{"compound": "Ru2OsP12", "space_group": "P1", "method": "r²SCAN", "average nearest-neighbor distance around Ru (CN = 6) [angstrom]": 2.376}